PBEsol predicts that Ga2AlAs3 in #186 has a hole mass (harmonic mean over directions) of 0.132 m_e. r²SCAN gives Pb2SbBr in #156 ((0001)-plane biaxial strain: +1.5%, cell clamped out of plane) (remark: doubtful) a hole mass (harmonic mean over directions) of 0.953 m_e. PBE predicts that SnGe2Te3 in Cm has a hole mass (harmonic mean over directions) of 0.123 m_e. LAK predicts that magnesium aluminium oxide (MgAl2O4) in #160 (biaxially strained by -1.5% in the (0001) plane) has a hole mass (harmonic mean over directions) of 1.670 m_e, an energy relative to the unstrained cell of 6.802 meV/atom and a mean in-plane stress, positive in tension of -7.471 GPa. PBEsol predicts that Na2VNbO6 in #225 (remark: doubtful) has a hole mass (harmonic mean over directions) of 1.567 m_e. r²SCAN gives BeIn2P2S in P-6m2 (on the lattice of BeLu2P2S) (remark: doubtful: the gap is so narrow that the bands may be inverted) a hole mass (harmonic mean over directions) of 0.381 m_e. PBE predicts that SrAl6HfO12 in #5 has a hole mass (harmonic mean over directions) of 3.140 m_e. PBEsol gives Na2Zn2O3 in #14 ((100)-plane biaxial strain: -3.6%, cell clamped out of plane) a hole mass (harmonic mean over directions) of 0.701 m_e, an energy relative to the unstrained cell of 22.01 meV/atom and a mean in-plane stress, positive in tension of -7.319 GPa. PBE gives Ba2HfTiO6 in #225 (remark: doubtful) a hole mass (harmonic mean over directions) of 1.161 m_e. PBEsol gives GeSi3O8 in #5 a hole mass (harmonic mean over directions) of 2.407 m_e. PBEsol gives CdZn6O7 in #44 ((010)-plane biaxial strain: +2.4%, cell clamped out of plane) (remark: doubtful: the gap is so narrow that the bands may be inverted) a hole mass (harmonic mean over directions) of 0.186 m_e. PBE gives CsPbClI2 in #47 (pressure: 4 GPa) a hole mass (harmonic mean over directions) of 0.363 m_e. RPBE predicts that CrScF5 in #71 (remark: doubtful: the gap is so narrow that the bands may be inverted) has a hole mass (harmonic mean over directions) of 2.509 m_e. PBE predicts that CdZnS2 in #156 (biaxially strained by +1.2% in the (10-10) plane) has a hole mass (harmonic mean over directions) of 0.487 m_e, an energy relative to the unstrained cell of 1.804 meV/atom and a mean in-plane stress, positive in tension of 1.182 GPa. PBE gives chalcopyrite BeSiN2 in I-42d (+1.6% uniaxial strain along [001]) a hole mass (harmonic mean over directions) of 0.854 m_e. PBEsol gives GeCO4 in #216 (remark: doubtful) a hole mass (harmonic mean over directions) of 1.875 m_e. PBEsol gives a sheet of GeSnS2Se2 (remark: doubtful: the gap is so narrow that the bands may be inverted) a hole mass (harmonic mean over directions) of 0.344 m_e. LDA predicts that Sr2HfZrO6 in #225 (pressure: 3 GPa) (remark: doubtful) has a hole mass (harmonic mean over directions) of 1.184 m_e. PBEsol predicts that Hf2SiGeO8 in #82 (remark: doubtful) has a hole mass (harmonic mean over directions) of 1.422 m_e. mBJ predicts that MgZnS2 in #8 has a hole mass (harmonic mean over directions) of 0.813 m_e. PBE gives chalcopyrite copper aluminium disulphide in #122 (+1% axial strain in the [100] direction) a hole mass (harmonic mean over directions) of 0.738 m_e, an energy relative to the unstrained cell of 0.333 meV/atom and a uniaxial stress, positive in tension of 0.618 GPa. Experiment gives unstrained CuAlS2 (I-42d) a hole mass of 1.1 m_e (single crystal, heavy holes, topmost valence band V1, from exciton translation mass 1.0-1.3, exciton reflectivity analysis). rVV10 gives TiSi2O6 in #5 (remark: doubtful) a hole mass (harmonic mean over directions) of 3.079 m_e. PBEsol gives SnSiO4 in P2 (+1.5% uniaxial strain along [010], other dimensions held) (remark: doubtful) a hole mass (harmonic mean over directions) of 5.046 m_e. LDA gives dicopper sulfide (Cu2S) in #224 a hole mass (harmonic mean over directions) of 0.427 m_e, an elastic constant C11 of 85.09 GPa, an elastic constant C12 of 84.65 GPa and an elastic constant C44 of -2.52 GPa. When Cu2S (phase not stated) is measured, the hole mass is 0.7 m_e (300 K). r2SCAN+rVV10 predicts that Ba2BiTaO6 in Amm2 (on the lattice of Pb2BiTaO6) (remark: doubtful) has a hole mass (harmonic mean over directions) of 0.328 m_e. PBEsol predicts that sodium hexafluoroindate (Na3InF6) in #225 (remark: doubtful) has a hole mass (harmonic mean over directions) of 2.862 m_e. PBEsol gives InAlO3 in #194 (pressure: 3 GPa) a hole mass (harmonic mean over directions) of 1.446 m_e. PBEsol gives kesterite AZTS a hole mass (harmonic mean over directions) of 0.189 m_e. r²SCAN gives a two-dimensional crystal of sodium hexachloroniobate(V) (NaNbCl6) (remark: doubtful) a hole mass (harmonic mean over directions) of 3.907 m_e. r²SCAN gives Hf5SiN8 in #166 (remark: doubtful) a hole mass (harmonic mean over directions) of 0.629 m_e. GLLB-SC predicts that ScAlN2 in P3m1 (-2.4% uniaxial strain along [11-20]) has a hole mass (harmonic mean over directions) of 5.386 m_e. r²SCAN predicts that K2SbNbO6 in #25 ((100)-plane biaxial strain: -3%, cell clamped out of plane) (remark: doubtful) has a hole mass (harmonic mean over directions) of 1.214 m_e.